1. orthorhombic Pca2_1 HfO2 with Al and Gd on 6.25% and 6.25% of the cation sites and compensating V_O on 3.12% of the O sites, unstressed, one Hf28Al2Gd2O62 SQS, +P to −P along the lowest unconstrained path located, 32 f.u. switched: r²SCAN+rVV10 (remark: the polar phase is strongly distorted; the saddle is unconfirmed; 4f levels left out) volume per cation site (at the transition state) 33.36 Å³, theoretical band gap (at the transition state) 4.24 eV
2. [Cr(C6H4O2)(OH)(H2O)3] (solvent: water), octahedral, quartet, ligand bound by 2 phenolic O; ligand, in any protonation state: catecholate: ωB97M-V/SMD//B3LYP-D4 with no outer waters Wiberg bond order from Cr to the ligand's phenolic O 0.52, Wiberg bond order from Cr to hydroxide 0.61, lowest Wiberg bond order from Cr to water 0.22, highest Wiberg bond order from Cr to water 0.24
3. alpha-Al2O3 (R-3c), Cu at an interstitial site paired with Ca on the Al site, charge +2, spin 1, about C1 symmetry, nucleus: Al with 6 O at 1.80 to 1.99 Å and 1 Cu at 2.27 Å, 2.27 Å from the atom with the most spin: r²SCAN on HSE06 geometries (remark: the isotropic part lacks core polarization) isotropic ²⁷Al hyperfine coupling a -4.83 MHz, axial ²⁷Al hyperfine coupling b (A∥ = a + 2b) 0.67 MHz
4. (101)-oriented alpha-cristobalite SiO2 with 4.9 Q3 Si-OH surface sites per nm², band of the Si-C stretch of CH2 bonded to C and Si (mixed with the symmetric Si-O stretch of O bonded to two Si; skeletal bend at Si bonded to C, two Cl and O; one mode per cell) at the reacting site after the step O-H* + Si(nPr)Cl3 → O-Si(nPr)Cl2* + HCl, in-plane cell area of 1.6 nm²: PBEsol (remark: not checked against measurements; the product may have lower forms; rough, from few k-points) infrared intensity (per cell, summed over both in-plane directions) 63 km/mol